Simulation summary

We ran ωB97M-V//r2SCAN+rVV10 with a CCSD(T) cluster correction on the etch step (*O)3SiF + Cl2(g) → (*O)2SiClF + *OCl (Cl2 breaking the Si-O back bond) on amorphous SiO2 with 4.1×10¹⁴ F atoms/cm² (Si site, starting bonds (Å): F 1.56, O 1.61, O 1.62, O 1.63, cell 1.45 nm²) (remark: not checked against measurements; one patch of a glass that a learned potential made; one site of one small amorphous model; the surface is metastable, as it has a lower form) and found that its binding energy of the reactant on the surface before reaction (negative if bound) is -0.36 eV and its reaction energy relative to the separated reactants is 0.38 eV.

We ran HSE06-D3(BJ)//r2SCAN+rVV10 on the etch step COF2(g) → COF (on 1 Ga and 1 O) + F (on 2 Ga), with the surface's Ga-O parted (COF2 breaking its C-F bond) on clean β-Ga2O3(010) surface (in-plane cell area of 1.37 nm²) (remark: not checked against measurements; the surface is metastable, as it has a lower form) and found that its initial-state adsorption energy Ead (negative for binding) is -0.69 eV and its product energy relative to the separated reactants is -3.50 eV.

When the reaction B(C2H5)3(g) → B(C2H5)2* + C2H5* (dissociative adsorption; B(C2H5)2 goes to the Ga adatom and C2H5 to the Ga rest atom) at an adatom and the nearest rest atom (bare Ga and bare Ga) on clean Ga-adatom GaN(0001)-(2×2) surface (surface supercell of 1.05 nm²) is calculated with r2SCAN+rVV10 (remark: not checked against measurements), the pre-reaction adsorption energy, negative when bound is -0.91 eV and the reaction energy from separated reactants to product is -0.67 eV.

We ran HSE06-D3(BJ)//r2SCAN+rVV10 on the reaction Ge-H* + Hf(NEtMe)4 → Ge-NEtMe* + HfH(NEtMe)3 (ligand's swap with surface hydrogen) on H-terminated Ge(100)-(2×1) with one H per dimer atom (surface supercell of 1.28 nm²) (remark: not checked against measurements) and found that its pre-reaction adsorption energy, negative when bound is -1.05 eV, its reaction energy ΔE, separated reactants → separated products is 0.71 eV, its pre-desorption reaction energy, from separated reactants to adsorbed products is -0.33 eV and its ΔE_des of the gaseous product is 1.04 eV.

We ran rev-vdW-DF2//r2SCAN+rVV10 on the reaction O-Ti(OiPr)3* + H2O → O-Ti(OH)(OiPr)2* + iPrOH (co-reactant's ligand exchange; following O-H* + Ti(OiPr)4 → O-Ti(OiPr)3* + iPrOH; the grafted Ti is bonded to two O of the surface) on monoclinic HfO2(-111) with hydroxyl coverages of 2.3 OH/nm² (terminal) and 2.3 OH/nm² (bridging) (surface supercell of 1.31 nm²) (remark: not checked against measurements) and found that its pre-reaction adsorption energy, negative when bound is -1.13 eV, its reaction energy ΔE, separated reactants → separated products is 0.24 eV, its pre-desorption reaction energy, from separated reactants to adsorbed products is 0.28 eV and its ΔE_des of the gaseous product is -0.04 eV.

We ran HSE06-D3(BJ)//r2SCAN+rVV10 with a CCSD(T) cluster correction on the etch step (*GeH)(*Si)2Si(OH) + HBr(g) → (*GeH)(*Si)2SiBr + H2O(g) (HBr replacing OH) on Si0.5Ge0.5(100) with each Si–Ge dimer capped by OH at Si and H at Ge, alternating sides along the row (initial d(Si–O) = 1.66 Å, d(Si–Si) = 2.35 and 2.36 Å, d(Si–Ge) = 2.47 Å at the reacting Si, 1.66 Å bond cleaved, 1.22 nm² supercell) (remark: not checked against measurements; one random arrangement of the alloy) and found that its initial-state adsorption energy Ead (negative for binding) is -0.39 eV, its overall reaction energy (isolated reactants to isolated products) is -0.36 eV, its energy change on forming the adsorbed products from the separated reactants is -0.70 eV and its E_des of the gaseous product is 0.34 eV.

When the reaction O-Hf(NMe2)3* + H2O → O-Hf(NMe2)2(OH)* + HNMe2 (co-reactant's ligand exchange; following O-H* + Hf(NMe2)4 → O-Hf(NMe2)3* + HNMe2; the grafted Hf is bonded to one O and one OH of the surface) on a-Ta2O5 surface, OH coverage 4.7 nm⁻² (surface supercell of 1.27 nm²) is calculated with rev-vdW-DF2//r2SCAN+rVV10 (remark: not checked against measurements; one patch of a glass that a learned potential made; the starting surface has a lower form), the pre-reaction adsorption energy, negative when bound is -0.68 eV.

When the reaction Zn(C2H5)2(g) → ZnC2H5* + C2H5* (dissociative adsorption) at the two atoms of one dimer (bare As and bare As) on clean InAs(001)-β2(2×4) (the dimer is a top one, 2.96 nm² cell) is calculated with RPBE//r2SCAN+rVV10 (remark: not checked against measurements), the pre-reaction adsorption energy, negative when bound is 0.34 eV and the reaction energy from separated reactants to product is -0.23 eV.

When the reaction C2H2(g) → C2H2* (addition to dangling bonds; one C atom bonds to each site) at two top atoms that face each other across a trough (bare Si and bare Si) on H-covered Si(110) surface, apart from the reacting sites (surface supercell of 1.25 nm²) is calculated with RPBE//r2SCAN+rVV10 (remark: not checked against measurements; its electronic state is in doubt), the pre-reaction adsorption energy, negative when bound is 0.08 eV.

We ran HSE06-D3(BJ)//r2SCAN+rVV10 on the reaction AlCl3(g) → AlCl2* + Cl* (dissociative adsorption; AlCl2 goes to the N atom and Cl to the Al atom) at two bonded surface atoms (bare Al and bare N) on bare AlN (11-20) surface (simulation cell of area 1.07 nm²) (remark: not checked against measurements) and found that its reactant Ead (negative for exothermic adsorption) is -4.10 eV and its reaction energy ΔE (separated reactants → product) is -2.93 eV.

When the etch step (*N)2SiF2 + Cl(g) → (*N)SiClF2 + *N• (Cl• breaking the Si-N back bond, from the Si side; once the site has reacted with 1 HF) on amorphous Si3N4 with 4.3 F and 4.3 NH per nm² (four-coordinate silicon site, initial bond distances 1.58 and 1.58 Å to fluorine, 1.73 and 1.74 Å to nitrogen, 1.16 nm² cell) is calculated with rev-vdW-DF2//r2SCAN+rVV10 (remark: not checked against measurements; one patch of a glass that a learned potential made; one site of one small amorphous model; the surface is metastable, as it has a lower form; without the halogen atom's spin-orbit coupling), the binding energy of the reactant on the surface before reaction (negative if bound) is -1.04 eV and the product energy relative to the isolated reactants, at the most favourable site found is -0.77 eV.

When the ligand transfer F* + AlH(CH3)2 → H* + AlF(CH3)2, which hands H to a top La atom (originally bonded to 9 F) on LaF3(0001) slab (cell area 1.33 nm²) is calculated with r2SCAN+rVV10 (remark: not checked against measurements), the binding energy of the reactant on the surface before reaction (negative if bound) is -1.81 eV.

We ran r2SCAN+rVV10 on the etch step CHF3(g) → CF2 (on 1 C and 1 Si) + F (on 1 Si) + H (on 1 C) (CHF3 breaking its C-F bond) on 4H-SiC(11-20), bare (cell area 1.07 nm²) (remark: not checked against measurements) and found that its binding energy of the reactant on the surface before reaction (negative if bound) is -0.46 eV and its reaction energy relative to the separated reactants is -3.22 eV.

We ran HSE06-D3(BJ)//r2SCAN+rVV10 on the reaction O-Ga(NMe2)2* + H2O → O-Ga(NMe2)(OH)* + HNMe2 (co-reactant's ligand exchange; following O-H* + Ga(NMe2)3 → O-Ga(NMe2)2* + HNMe2; the grafted Ga is bonded to one O and one OH of the surface) on rutile SnO2(110), hydroxylated with 4.7 terminal OH/nm² and 4.7 bridging OH/nm² (surface supercell of 1.29 nm²) (remark: not checked against measurements; a structure isn't fully relaxed; charge probably enters the slab's conduction band, so it's sensitive to the k-mesh and method; other bonds change too; sensitive to the slab's thickness; the reference surface relaxed to a lower form; the starting surface has a lower form; the surface rearranged as it relaxed) and found that its pre-reaction adsorption energy, negative when bound is -0.25 eV.

When the reaction O-SiMe3* + [AlMe2(OiPr)]2 → O-Al2Me3(OiPr)2* + SiMe4 (inhibitor's displacement; following O-H* + SiMe3(NMe2) → O-SiMe3* + HNMe2; the grafted Si is bonded to one O of the surface) on OH-terminated α-Al2O3(0001) with a bridging-OH coverage of 15.3 per nm² (surface supercell of 1.37 nm²) is calculated with ωB97M-V//r2SCAN+rVV10 (remark: not checked against measurements), the pre-reaction adsorption energy, negative when bound is -1.11 eV, the reaction energy ΔE, separated reactants → separated products is -0.95 eV, the reaction energy from separated reactants to separated products, best site found is -1.44 eV, the pre-desorption reaction energy, from separated reactants to adsorbed products is -1.52 eV and the ΔE_des of the gaseous product is 0.57 eV.

When the reaction N2H4 → NHNH2* + H* (dissociative adsorption) on anatase TiO2(101) without adsorbates (simulation cell of area 1.16 nm²) is calculated with r2SCAN+rVV10 (remark: not checked against measurements), the reactant Ead (negative for exothermic adsorption) is -1.47 eV, the reaction energy ΔE (separated reactants → product) is -0.55 eV and the energy of reaction from the separated reactants to the product, minimized over the sites tried is -0.72 eV.

When the ligand transfer F* + HCOOH → HCOO* + HF, which hands HCOO to a top Hf atom (originally bonded to 6 F) on non-crystalline HfF4 (cell area 1.39 nm²) is calculated with r2SCAN+rVV10 (remark: not checked against measurements; one site of one small amorphous model), the binding energy of the reactant on the surface before reaction (negative if bound) is -1.65 eV, the overall reaction energy, separated reactants to separated products is -0.18 eV, the energy of the adsorbed product state with respect to the separated reactants is -0.55 eV, the energy change on desorption of the gaseous product is 0.37 eV and the net reaction energy including product desorption, relative to the separated reactants, for the lowest-energy surface form found is -0.37 eV.

We ran r2SCAN+rVV10 on the reaction MoF6 → MoF5* + F* (dissociative adsorption) on Pt(111) clean surface (surface supercell of 1.07 nm²) (remark: not checked against measurements; a structure isn't fully relaxed; its electronic state is in doubt) and found that its pre-reaction adsorption energy, negative when bound is -0.64 eV.

We ran HSE06-D3(BJ)//r2SCAN+rVV10 on the reaction AsH3(g) → AsH2* + H* (dissociative adsorption; AsH2 goes to the Ga atom and H to the As atom) at two bonded surface atoms (bare Ga and bare As) on bare GaAs(111)A(2×2) slab (surface supercell of 1.66 nm²) (remark: not checked against measurements) and found that its pre-reaction adsorption energy, negative when bound is -0.55 eV and its reaction energy from separated reactants to product is -0.63 eV.

We ran r2SCAN+rVV10 on the reaction TiCl4 → TiCl3* + Cl* (dissociative adsorption) on monolayer MoS2, with one top S in 16 missing (1.40 nm² cell) (remark: not checked against measurements) and found that its pre-reaction adsorption energy, negative when bound is -0.48 eV and its energy change from the separated reactants to the product, at the best site located is 0.11 eV.

We ran HSE06-D3(BJ)//r2SCAN+rVV10 on the reaction Ga(CH3)3(g) → Ga(CH3)2* + CH3* (dissociative adsorption; Ga(CH3)2 goes to the N atom and CH3 to the Sc atom) at two bonded surface atoms (bare Sc and bare N) on bare GaN(10-10) (surface supercell of 1.32 nm²) (remark: not checked against measurements) and found that its pre-reaction adsorption energy, negative when bound is -2.50 eV.

When the etch step HCl(g) → Cl (on 1 Zn) + H (on 1 S), with the surface's Zn-S parted (HCl splitting its H-Cl bond, starting over Zn and S) on bare zinc-blende ZnS(110) (1.22 nm² cell) is calculated with HSE06-D3(BJ)//r2SCAN+rVV10 (remark: not checked against measurements), the initial-state adsorption energy Ead (negative for binding) is -0.59 eV, the product energy relative to the separated reactants is -0.21 eV and the ΔE_min of the same dissociation, separated reactants → lowest product found, any bonding is -0.53 eV.

When the reaction O-H* + ZrCp(NMe2)3 → O-Zr(C5H5)(NMe2)2* + HNMe2 (first ligand exchange) on amorphous InGaZnO4 with 6.9 × 10¹⁴ OH groups/cm² (simulation cell of area 1.16 nm²) is calculated with RPBE//r2SCAN+rVV10 (remark: not checked against measurements; one patch of a glass that a learned potential made), the reactant Ead (negative for exothermic adsorption) is 0.29 eV, the overall reaction energy ΔE (isolated reactants → isolated products) is -0.12 eV, the overall reaction energy at the most favourable site found (isolated reactants → isolated products) is -0.85 eV, the pre-desorption reaction energy E_rxn (vs. separated reactants) is 0.13 eV and the energy required to desorb the gaseous product is -0.25 eV.

We ran ωB97M-V//r2SCAN+rVV10 on the reaction O-Sn(tBu)(NMe2)2* + H2O → O-Sn(tBu)(NMe2)(OH)* + HNMe2 (co-reactant's ligand exchange; following O-H* + Sn(tBu)(NMe2)3 → O-Sn(tBu)(NMe2)2* + HNMe2; the grafted Sn is bonded to one O of the surface) on hydroxylated bixbyite In2O3(111), with 3.4 bridging OH per nm² (1.78 nm² cell) (remark: not checked against measurements) and found that its pre-reaction adsorption energy, negative when bound is -0.74 eV, its reaction energy ΔE, separated reactants → separated products is 0.17 eV, its reaction energy from separated reactants to separated products, best site found is -0.16 eV, its pre-desorption reaction energy, from separated reactants to adsorbed products is -0.18 eV and its ΔE_des of the gaseous product is 0.35 eV.

When the reaction Ga(C2H5)3(g) + NH2* → NH(Ga(C2H5)2)* + C2H6(g) (exchange with a surface group; the two bonds swap partners) at a surface In atom on otherwise clean InN(10-10) (a neighbouring N bears H, 1.61 nm² cell) is calculated with RPBE//r2SCAN+rVV10 (remark: not checked against measurements; the surface rearranged as it relaxed), the pre-reaction adsorption energy, negative when bound is -0.28 eV.

We ran RPBE//r2SCAN+rVV10 on the ligand transfer O* + SF4 → O-SF3* + F*, which hands F to a top La atom (originally bonded to 6 O) on bare hexagonal La2O3(0001) (1.20 nm² cell) (remark: not checked against measurements) and found that its binding energy of the reactant on the surface before reaction (negative if bound) is -0.39 eV, its reaction energy relative to the separated reactants is -0.84 eV and its product energy relative to the isolated reactants, at the most favourable site found is -1.81 eV.

When the reaction Ga(CH3)3(g) → Ga(CH3)2* + CH3* (dissociative adsorption; Ga(CH3)2 goes to the N atom and CH3 to the In atom) at two bonded surface atoms (bare In and bare N) on clean GaN(10-10) (1.32 nm² cell) is calculated with r2SCAN+rVV10 (remark: not checked against measurements), the pre-reaction adsorption energy, negative when bound is -1.95 eV and the reaction energy from separated reactants to product is -2.84 eV.

When the reaction PH3(g) + Cl* → PH2* + HCl(g) (exchange with a surface group; the molecule's H atom bonds to the surface group's Cl atom, and the rest of the molecule stays on the surface) at a surface Al atom on otherwise clean AlSb(110) surface (Sb-H at a neighbouring site, 1.61 nm² periodic surface cell) is calculated with HSE06-D3(BJ)//r2SCAN+rVV10 (remark: not checked against measurements), the pre-reaction adsorption energy, negative when bound is -1.34 eV and the reaction energy ΔE, separated reactants → separated products is 1.00 eV.